First-principles data

## amorphous InGaZnO4 of low density (5.24 g/cm³), H atom (neighbours Zn at 1.68 Å (which has 2 O), In at 1.90 Å (4 O); nearest O at 2.78 and 2.80 Å) at an O vacancy holding one H (charge 0; as H on metal; the missing O was bonded to 1 In and 2 Zn; nearest metals Zn at 1.9 Å, In at 2.4 Å, Zn at 2.9 Å, Ga at 3.1 Å and Ga at 3.4 Å)
DFT (r2SCAN) results
remark: not checked against measurements; a learned potential made the glass; the structure isn't a minimum in HSE06; this form is never the stable one in HSE06
Fermi contact term of the ¹H hyperfine interaction: 48 MHz
smallest-magnitude eigenvalue of the ¹H hyperfine matrix: 43.3 MHz
principal hyperfine parameter A<sub>ii</sub> of ¹H (second largest in magnitude): 45.2 MHz
¹H hyperfine coupling tensor principal component (largest in magnitude): 55.4 MHz

## H<sub>2</sub>* + I* → HI* + H* step on the Si-terminated (112) facet of tetragonal MoSi<sub>2</sub>
rev-vdW-DF2 results
remark: this method missed its lab check
activation barrier from reactants adsorbed at infinite separation: 0.88 eV

## (101) surface of α-cristobalite SiO<sub>2</sub> with a single-silanol density of 4.9 nm⁻², C atom (in a molecule with no bond to the surface; bonded to 3 C) of intact adsorbed benzaldehyde, θ = 0.61 nm⁻²
HSE06 ΔSCF on r²SCAN+rVV10 geometries results
remark: not checked against measurements
core-level C 1s binding-energy shift (relative to C bonded to 3 C in gaseous benzaldehyde): 0.04 eV

## gaseous CF3CF2CHF2⁺, doublet, cation of: 1,1,1,2,2,3,3-heptafluoropropane
ωB97X-D3(BJ) results
highest F Hirshfeld spin population: 0.10
spin population (Hirshfeld) of the CH moiety: 0.28
lowest Hirshfeld spin population on one C atom that bears no H: 0.04
highest Hirshfeld spin population on one C atom that bears no H: 0.27

## aqueous oxidation of the Si-H bond of Si(SiH3)3-H (a cluster model of silicon) by H2O2 with HF, one-step oxidation by 1 molar preassociated etchant with 3 added explicit waters
ωB97M-V/SMD//B3LYP-D4 results
remark: this method missed its lab check; the change with temperature is unreliable; B3LYP-D4 and ωB97M-V disagree, so the saddle may be misplaced; probably too high, as this functional overestimates saddles with a long O-O bond
Gibbs free energy barrier at 80 °C (largest rise from the reactants or any preceding minimum): 173.1 kJ/mol
log10 of the per-bond transition state theory rate in s⁻¹ at 80 °C with 1 M preformed etchant complex: -12.7

## elementary step Ni(CH<sub>3</sub>)Cl* + H* → NiCl* + CH<sub>4</sub>* on Al/Ni-terminated NiAl(110)
rev-vdW-DF2 results
remark: this method puts whole depositions too far uphill
surface reaction energy ΔE, each adsorbate in its own cell: -0.23 eV

## F_i defect in amorphous In-Ga oxide, cation ratio In:Ga = 1:2, site occupied as fluoride at defect charge -1, F bound 1.95 Å from Ga and 2.13 Å from In, electron chemical potential at the CBM, ½F<sub>2</sub> reference state
DD-PBE0 results
remark: a learned potential made the glass; not checked against measurements; one site in one model
formation energy in charge state -1: -3.42 eV

## ZrHfO<sub>4</sub> (space group Pc), H–H defect pair (H<sub>i</sub>–H<sub>i</sub>), polar orthorhombic phase, Hf and Zr in alternate (001) planes, charge -2, atom: O with 2 Hf at 2.05 to 2.44 Å, 2 Zr at 2.09 to 2.33 Å and 2 O at 2.45 to 2.50 Å, 2.2 Å from the defect
HSE06 ΔSCF on r²SCAN geometries results
remark: such values missed their lab check
O 1s BE shift referenced to the same crystallographic site in the pristine host: -0.47 eV
O 1s core-level shift with respect to the site-averaged pristine bulk value: -0.71 eV

## monoclinic HfO<sub>2</sub>, P substitutional on Hf (PHf), q = -1
DFT (r2SCAN) results
remark: such values missed their lab check, which had only other elements
initial-state ΔBE(Hf 4f) vs. defect-free crystal (single atom at r = 3.0 Å from defect center): 0.06 eV
initial-state ΔBE(Hf 4f) vs. defect-free crystal (single atom at r = 3.3 Å from defect center): -0.08 eV
initial-state ΔBE(Hf 4f) vs. defect-free crystal (single atom at r = 3.4 Å from defect center): -0.15 eV
initial-state ΔBE(Hf 4f) vs. defect-free crystal (single atom at r = 3.5 Å from defect center): -0.05 eV
initial-state ΔBE(Hf 4f) vs. defect-free crystal (single atom at r = 3.6 Å from defect center): -0.33 eV

## Rh (space group Fm-3m), under (111)[-1-12] shear, all other stress components relaxed
RPBE results
remark: the same calculation in r2SCAN missed its lab check
ideal shear strength (first maximum of the true stress): 18.3 GPa

## wurtzite CdSe (space group P63mc), F on Se's site
HSE06 + a hydrogenic model with r²SCAN's band mass results
remark: spin-orbit coupling matters here, and is left out; this method missed its lab check
(0/+) CTL above the VBM: 1.57 eV
(0/+) CTL below the CBM: 0.02 eV

## Co at the Cu(111)/Ru(0001) coincidence interface, substituting on the most compressed Cu site, one solute atom per 0.72 nm², matched at 13:12 surface cells, rotated by 16.1°, Ru strained by -2.7% and -2.7%
DFT (r2SCAN) results
remark: not checked against measurements; an idealized interface, with no sites tried inside the Ru
ΔE<sub>seg</sub> (bulk Cu substitutional reference, negative = exothermic segregation): 0.01 eV